Crystal; System; Functional; Remark; Result
interstitial O in amorphous In-Ga-Zn-O with an In:Ga:Zn atomic ratio of 1:3:2; mean of the values at the individual sites; r2SCAN meta-GGA; "a learned potential made the glass; not checked against measurements; it may sooner change its charge at some sites; a lower hop is often missed"; lowest single-hop barrier (charge -2, the spare oxide ion moves on) 0.94 eV
Sn adatom on a free-standing 1H-MoTe2 monolayer containing a single top-layer Te vacancy; -; r²SCAN+rVV10; this method missed its lab check; "binding strength at the deepest site, measured from the isolated atom (positive if bound) 3.88 eV; penetration transition-state energy vs. free atom 0.56 eV; most favorable site energy measured from bulk tin -0.49 eV; energy change on moving one Sn atom from the bulk to the transition state for crossing the sheet 3.95 eV; ΔE at the most stable site, relative to an adatom on the defect-free sheet -2.67 eV; relative energy of the pass-through transition state (zero: adatom on pristine sheet) 1.76 eV"
Ga-Zn-O in the amorphous phase (Ga:Zn at. ratio 1:1); "Zn atom (bonded to 4 O; to 5 O without the defect; 2.30 Å from the defect) at an O vacancy holding one H (charge +1; as H on metal; the missing O was bonded to 1 Ga and 2 Zn; nearest metals Zn at 2.0 Å, Ga at 2.1 Å, Zn at 2.3 Å, Ga at 2.9 Å and Ga at 3.2 Å)"; LAK on r²SCAN geometries; "such values missed their lab check; a learned potential made the glass"; ⁶⁷Zn quadrupolar coupling constant C_Q 15.1 MHz
slab of Ge(111) whose top-layer atoms are each capped with one H; etch step (*Ge)SiF3 + HCl(g) → *GeH + SiClF3(g) (HCl breaking the last Si-Ge back bond), 1.25 nm² surface cell; transition-state theory on HSE06-D3(BJ)//r²SCAN+rVV10; r2SCAN+rVV10 missed its lab check on barriers; "log₁₀ of the barrier-crossing rate (s⁻¹ per free site) from the gas phase at 25 °C and 1 Torr -20.9; log₁₀ of the barrier-crossing rate (s⁻¹ per free site) from the gas phase at 250 °C and 1 Torr -10.8; log₁₀ of the barrier-crossing rate (s⁻¹ per free site) from the gas phase at 600 °C and 1 Torr -5.3; log10(k/s⁻¹) for barrier crossing from the adsorbed state at 25 °C -15.2; log10(k/s⁻¹) for barrier crossing from the adsorbed state at 250 °C -3.8"